Calculated properties

half-Heusler AlLiSi | DFT-r2SCAN | formation energy: -0.25 eV per atom
MgZr4Co2In4 [P2/m] | DFT-r2SCAN | formation energy: -0.35 eV per atom